Zr2NiCu (001) surface (space group P21/m), 17.8 Å slab by vdW-DF3-opt1 -> density of states within about 0.2 eV of the Fermi level 0.979 states/eV per atom
Ta2CrB2 (space group P4/mbm), Ti substituting for Cr, 1 in 6 by DFT (r2SCAN) -> lattice constant a 5.946 Å, lattice constant c 3.231 Å, mean distance from the doped site to its 4 nearest neighbours 2.414 Å, change in volume per atom 1.261 %
Hf2SnN4 (space group Cmcm) by DFT-PBEsol -> hole mass (harmonic mean over directions) 0.429 m_e, highest zone-centre vibration of the computed cell 695.0 cm⁻¹
Cd5Zn2Se3Te4 (space group P1), neutral antisite Zn on the Te sublattice (site 3 of 4), simulation box of 28 atoms by evGW@r2SCAN -> theoretical widest gap near the Fermi level 0.996 eV, theoretical gap between filled and empty levels 0.996 eV
W2NiP3 (space group C2/m), (100) surface, 12.1 Å film by PBEsol+DMFT -> largest lasting moment of a d shell in the paramagnet 0.066 μB, largest instantaneous moment of a d shell 1.019 μB, mass enhancement of the quasiparticles 1.053
Al6PAs5 (space group C2), neutral Al vacancy (site 1 of 3), simulation box of 48 atoms by hybrid DFT (HSE06) -> theoretical widest gap near the Fermi level 0.994 eV, theoretical gap between filled and empty levels 0.702 eV, net spin moment of the cell 3 μB, largest spin moment on one atom 0.400 μB
NbSn2 (101) surface (space group I4/mcm), 6.5 Å slab by DFT (LDA) (remark: doubtful: it includes the strain energy of another functional's geometry) -> surface energy 1.32 J/m²
Ti2Ni (space group Fd-3m), As atom occupying a Ni lattice site, substituted fraction x = 1/8 by DFT (r2SCAN) -> lattice constant a 11.29 Å, mean distance from the doped site to its 12 nearest neighbours 2.759 Å, change in volume per atom 1.153 %
NbW6Mo (space group P4/mmm), neutral antisite Mo on the Nb sublattice, simulation box of 32 atoms by DFT (r2SCAN) -> mean outward shift of the defect site's first shell of neighbours -0.018 Å, largest shift of a host atom 0.018 Å
CaPd4Sn2 (101) surface (space group I4/mcm), 11.6 Å slab by hybrid DFT (HSE06) (remark: doubtful: it includes the strain energy of another functional's geometry) -> surface energy 1.13 J/m²
Nb2Cr (space group I4/mmm), neutral Cr vacancy, 27-atom cell, Cr-rich by hybrid DFT (HSE06) (remark: doubtful: it includes the strain energy of another functional's geometry) -> defect formation energy 0.87 eV
MgHg4Se5 (space group F222), S atom occupying a Se lattice site (site 1 of 3), substituted fraction x = 1/15 by DFT-PBEsol -> theoretical gap between filled and empty levels 0.000 eV
SrCoAsO6 (space group P312) by hybrid DFT (HSE06) -> theoretical band gap 1.96 eV
WC-type RuB, Pt atom occupying a Ru lattice site, substituted fraction x = 1/18 by DFT (r2SCAN) -> density of states within about 0.4 eV of the Fermi level 0.292 states/eV per atom
beta-Ta2N, Co atom occupying a Ta lattice site, substituted fraction x = 1/18 by vdW-DF-cx -> density of states within about 0.4 eV of the Fermi level 0.452 states/eV per atom, spin polarisation near the Fermi level -8.94 %, net spin moment of the cell 1.364 μB, largest spin moment on one atom 1.050 μB
Al3As2Sb (space group Pmn21), Si atom occupying an Al lattice site (next to 4 As), substituted fraction x = 1/12 by DFT-PBEsol -> theoretical widest gap near the Fermi level 0.266 eV, theoretical gap between filled and empty levels 0.000 eV